Crystal	Case	Functional	Remark	log10 of the reactive sticking probability at 300 °C, assuming no blocking by the layer
reaction N2H4* → 2 NH2* on Ru(0001) precovered with 2.9 tmm per nm²	1.02 nm² cell, tmm: trimethylenemethane	harmonic transition-state theory on rev-vdW-DF2	this method missed its lab check on clean surfaces' barriers; any barrier to entering the layer is left out	-2.2
dissociation of adsorbed HCOOH into adsorbed COOH and H on CH₂CHCH₂-precovered Ir(111) (2.9 CH₂CHCH₂ per nm²)	A = 1.03 nm²	harmonic transition-state theory on optB88-vdW//rev-vdW-DF2	the same calculation in rev-vdW-DF2 missed its lab check on clean surfaces' barriers; any barrier to entering the layer is left out	-5.4
reaction Rh(EtCp)(cod)* → Rh(cyclo[C(CHCH3)CHCHCHCH])(cod)* + H* on Rh(111) precovered with 10.2 H per nm²	1.57 nm² cell, cod: 1,5-cyclooctadiene	harmonic transition-state theory on rev-vdW-DF2	this method missed its lab check on clean surfaces' barriers; any barrier to entering the layer is left out; may be too fast, as any rise to the separated fragments isn't counted	0.0
reaction (CH3)2NNH2* → N(CH3)2* + NH2* on Mo(110) precovered with 1.1 PhMe per nm²	A = 1.75 nm²	harmonic transition-state theory on RPBE//rev-vdW-DF2	any barrier to entering the layer is left out; may be too fast, as any rise to the separated fragments isn't counted	-4.0